Simulation summary

With LAK on r2SCAN geometries, we obtain for a Ga atom (with a share of the trapped electrons; neighbours O at 1.83, 1.92 and 2.01 Å; nearest metal Ga at 2.55 Å; 2.94 Å from the defect) at interstitial H (charge -1; as a hydroxyl; nearest metals Ga at 2.5 Å, Ga at 2.6 Å, Ga at 2.9 Å, Ga at 3.0 Å and Zn at 3.2 Å) in In-Ga-Zn oxide (amorphous, 1:2:1 metal atomic ratio) (remark: such values missed their lab check; a learned potential made the glass; metals trap two of the electrons, and in HSE06 such forms are almost never as stable as charge +1) a quadrupole coupling C_Q of ⁷¹Ga of -27.5 MHz and a field-gradient asymmetry η of 0.55.

With DFT-r2SCAN, we obtain for dissolved Al in NbC (space group Fm-3m) (rich limits set by the pure elements or spontaneous vacancies, ignoring other compounds) (remark: this method missed its lab check; this route is in doubt) an equilibrium activation energy of diffusion by Nb vacancies, from its most stable site (Nb-rich) of 7.70 eV, an equilibrium activation energy of diffusion by C vacancies, from its most stable site (Nb-rich) of 6.30 eV, an equilibrium activation energy of diffusion by Nb vacancies, from its most stable site (C-rich) of 7.64 eV and an equilibrium activation energy of diffusion by C vacancies, from its most stable site (C-rich) of 6.49 eV.

Calculations on the reaction Ru(Me-amd)(CO)* → Ru(CO)* + Me-amd* on Ru(10-15) (Me-amd: N,N'-dimethylacetamidinate) with rev-vdW-DF2 (remark: this method missed its lab check) yield an activation barrier from the adsorbed reactant of 0.54 eV.

Calculations on the reactant complex for MoOCl4(g) + SiH(OSiH3)3(g) → MoO(Si(OSiH3)3)Cl3(g) + HCl(g) (singlet; second reactant: a molecular model of a hydride; surface modeled: silica) with ωB97X-D3(BJ) yield an entropy at 298 K and 1 bar relative to the separated reactants of -192.0 J/(mol K), a Mo-O distance (additional bond between the two reactants) of 2.49 Å, a Mo-O Mayer bond order (additional bond between the two reactants) of 0.17 and a total Hirshfeld charge on the first reactant's atoms of 0.06 e.

Calculations on polar orthorhombic (Pca21) Hf0.5Zr0.5O2 with Ce on 6.25% of the cation sites (film orientation (001), biaxial strain -3%, one Hf15Zr15Ce2O64 SQS, switching path: uniform, polar ↔ spacer layer swap) with r2SCAN+rVV10 yield a mean travel of the anions relative to the cations of 0.599 Å and an effective charge of an anion over its travel of -2.06 e.

Calculations on an adatom of Al on free-standing monolayer PdSe2 (pentagonal) with DFT-HSE06 (remark: such sites, shapes and spins missed their lab check) yield a net spin moment (charge -1) of 0.0 μB, a distance from the Al atom to its nearest neighbour, Se (charge -1) of 2.27 Å and a Bader charge of the Al atom (charge -1) of 2.07 e.

With DFT-r2SCAN, we obtain for an O atom (bonded to 1 In, 1 Ga and 1 Zn at 1.81 to 2.13 Å) in amorphous InGaZnO4 (a-InGaZnO4) (undefected host, quenched structure no. 4) (remark: such values missed their lab check; a learned potential made the glass) a quadrupole coupling C_Q of ¹⁷O of 4.00 MHz and a field-gradient asymmetry η of 0.31.

Calculations on the ligand transfer O* + Hhfac → O-H* + hfac*, which hands hfac to a top Mo atom (originally bonded to 6 O) on bare (010) face of alpha-phase MoO3 (in-plane supercell area: 1.29 nm2) with ωB97M-V//r2SCAN+rVV10 (remark: not checked against measurements; a surface atom is also pulled from its site; the slab may be too thin) yield a reaction energy (from the separated reactants to the product) of 0.66 eV.

With one-shot HSE06 on r2SCAN+rVV10 orbitals and geometries, we obtain for a substrate-free HfO2 film with a thickness of 7 cation layers, cut parallel to the (110) plane of the polar Pca21 crystal (polar along c, both faces bare) (remark: not checked against measurements) a surface energy (mean of both faces) of 1.75 J/m2, an energy relative to the bulk monoclinic (P21/c) phase of 642.4 meV per cation and an energy of the crystal that it was cut from relative to the bulk monoclinic (P21/c) phase of 71.9 meV per cation.

Calculations on the H_i–C_i pair in 4H-carborundum (most stable configuration of each charge state) with DFT-r2SCAN (remark: not checked against measurements) yield a relaxation volume (charge +1, Fermi level at the valence band top) of 13.6 Å³, a relaxation volume (charge +1, Fermi level at the conduction band bottom) of 14.0 Å³, a slope of the formation energy with tensile biaxial strain in the (001) plane (charge +1, Fermi level at the valence band top) of -382 meV/%, a slope of the formation energy with tensile strain under uniaxial stress along [100] (charge +1, Fermi level at the valence band top, minimum over orientations) of -185 meV/% and a slope of the formation energy with tensile strain under uniaxial stress along [100] (charge +1, Fermi level at the valence band top, maximum over orientations) of -88 meV/%.

Calculations on a C atom (in C5HF6O2; bonded to 3 F and C; one of 2 alike) of reacted hexafluoroacetylacetone (enol) (split into C5HF6O2 (on Al) and H (on O)) on clean (0001)-oriented α-Al2O3 surface (θ = 0.73 nm⁻²) with r2SCAN+rVV10 (remark: other products may be lower) yield a shortest bond length C-F of 1.33 Å, a longest bond length C-F of 1.35 Å, a bond length C-C of 1.55 Å and a height above the adsorbate-free surface's top heavy atom of 3.3 Å.

Calculations on the reaction Ta(N(CH3)2)5(g) + 3 Al(CH3)3(g) + 2 H2(g) → Al3Ta(s) + 5 CH3NCH2(g) + 9 CH4(g) with rev-vdW-DF2 (remark: this method missed its lab check, putting depositions too far uphill) yield an electronic reaction energy of -0.27 eV, a reaction free energy with each gas at 1 bar (200 °C) of -5.09 eV, a reaction free energy with each gas at 1 bar (300 °C) of -6.07 eV and a reaction free energy with each gas at 1 bar (400 °C) of -7.02 eV.

With a mean-field microkinetic model on RPBE//rev-vdW-DF2 (worse than guessing on published processes), we obtain for thermal (plasma-free) ALD of Rh on Rh(111), RhF6 + Si2H6 chemistry (doses: 10 Pa for 2 s then 100 Pa for 10 s, with 5 s purges) (remark: this model missed its lab check; some by-products' volatility is assumed; saturation is unsure, as dense layers rebuild the surface) a lowest temperature of the ALD window (scanned from 50 to 400 °C) of 75 °C and a highest temperature of the ALD window (scanned from 50 to 400 °C) of 400 °C.

Calculations on wurtzite GaN with In on 50% of the cation sites (stress-free, one quasi-random Ga24In24N48 cell, uniform polarization reversal through the layered hexagonal structure) with DFT (LDA) (remark: the same calculation in r2SCAN+rVV10 missed its lab check; real films switch at far lower fields) yield an intrinsic coercive field from the path's steepest slope (forward) of 34.5 MV/cm and an intrinsic coercive field from the path's steepest slope (backward) of 34.3 MV/cm.

With DFT-r2SCAN, we obtain for an O atom (bonded to 3 In and 1 Ga; 2.61 Å from the defect) at an O vacancy holding one H (charge +1; as H on metal; the missing O was bonded to 1 In and 2 Ga; nearest metals Ga at 2.1 Å, In at 2.3 Å, Ga at 2.7 Å, Ga at 3.3 Å and In at 3.5 Å) in indium gallium oxide (amorphous, 3 In per 1 Ga) (remark: not checked against measurements; a learned potential made the glass; without the cell's charged background, about 0.2 eV higher per unit of positive charge; with the core hole its sign may differ) an initial-state O 1s binding-energy shift (relative to its element's mean in the defect-free film) of 0.29 eV and an initial-state O 1s binding-energy shift (relative to the same atom without the defect) of 0.10 eV.

With r2SCAN+rVV10, we obtain for a Cl atom (in Cl3Hf; bonded to Hf; one of 3 alike) of the adsorbed product of the step O-H* + HfCl4 → O-HfCl3* + HCl on α-cristobalite SiO2(101) with 2.4 OSiMe3 and 2.4 OH per nm² (coverage 0.61 per nm²) (remark: one of several forms of this termination; the product may have lower forms) a bond length Cl-Hf of 2.30 Å and a height above the adsorbate-free surface's top heavy atom of -2.1 Å.

Calculations on H interstitial near the nitrided SiO2/4H-SiC interface on the polar (0001) and (000-1) faces (3.5 Å into the amorphous SiO2 from interface 1, the Si face, (0001), of 4H-SiC against nitrided SiO2, bonded to 1 C at charge +1, bonded to 1 Si at charge -1, Fermi level at the VBM of 4H-SiC, against H2 molecules) with DFT-HSE06 (remark: one site in one model; not checked against measurements) yield a formation energy (charge 0) of 2.31 eV.

With rev-vdW-DF2//r2SCAN+rVV10, we obtain for the reaction O(surface) + 1/2 S2(g) → S(surface) + 1/2 O2(g) on initially bare bixbyite In2O3(111), after replacing 3.4 O per nm² by S (in-plane supercell area: 1.78 nm2) (remark: not checked against measurements) a mean reaction energy (from zero up to this coverage) of 0.53 eV.

With optB88-vdW//r2SCAN+rVV10, we obtain for the reaction HfCl4 → HfCl3* + Cl* at a full inhibitor layer of acetylacetone (enol) (bound by Hacac → C5H7O2* + H*; 2.6 per nm²) on bare C54 TiSi2(001) surface (1.57 nm² periodic slab model) (remark: not checked against measurements; other bonds change too; the inhibitors move aside, over an unknown barrier; the slab has a lower form) a reaction energy (from the separated reactants to the adsorbed products) of 0.22 eV.

With ωB97M-V//ωB97X-D3(BJ), we obtain for gaseous MoBr2(CO)4 (name: dibromotetracarbonylmolybdenum) a change in the cation's energy on relaxing from the neutral's geometry of -0.24 eV and a change in the anion's energy on relaxing from the neutral's geometry of -0.69 eV.

Calculations on the reaction Cu(P(CH3)3)(acac)* → Cu(CH3C(O)CHC(CH2)O)(P(CH3)3)* + H* on Al-terminated θ-CuAl2(001) (acac: acetylacetonate) with rev-vdW-DF2 (remark: this method missed its lab check; a reactant or product has no intact minimum) yield an energy of the transition state relative to the gas-phase reactant of -1.97 eV.

With r2SCAN + T-matrix and Boltzmann transport, we obtain for Sb on Al's site in wurtzite AlN (space group P63mc) (neutral, 1e20 defects/cm³, averaged over directions) (remark: this method missed its lab check) a lattice thermal conductivity at 300 K (with only the defect's mass change) of 140 W/(m K) and a lattice thermal conductivity at 300 K (with only the defect's force-constant change) of 138 W/(m K).

With r2SCAN+rVV10, we obtain for SiMe4 adsorbed on a free sheet of graphene (molecularly adsorbed at 0.77 per nm²) a deformation energy of the surface of 0.00 eV, a deformation energy of the adsorbate of 0.00 eV, an interaction energy of the deformed adsorbate and surface of -0.33 eV and a nonlocal dispersion term of the adsorption energy of -0.24 eV.

Calculations on SiH2* → SiH* + H* on the Si-terminated tetragonal MoSi2(112) surface with harmonic transition-state theory on RPBE//rev-vdW-DF2 (remark: the surface itself rearranges; no saddle, as the path falls straight to the products) yield a log10 of the forward rate constant in s⁻¹ (200 °C) of 6.2, a log10 of the forward rate constant in s⁻¹ (300 °C) of 7.3, a log10 of the forward rate constant in s⁻¹ (400 °C) of 8.1 and a log10 of the backward rate constant in s⁻¹ (300 °C, per site at unit coverages) of 5.2.